Calculated properties

Compound, System, Method, Remark, Harmonic wavenumber [cm-1]
"SiO2(101) (α-cristobalite, 4.9 single silanols/nm²)", "band of the Si-O stretch of O bonded to Mg and Si (the higher in wavenumber of 2 such; one mode per cell) at the reacting site before the step Mg-O-H* + Hf(NMe2)4 → Mg-O-Hf(NMe2)3* + HNMe2 (earlier: MgCp2 binds at O-H and loses Cp as CpH, then H2O replaces the grafted group's Cp with OH, releasing CpH), cell area 1.6 nm²", DFT (PBEsol), "such values missed their lab check in r2SCAN+rVV10; other bonds also changed, which the equation doesn't show", 1086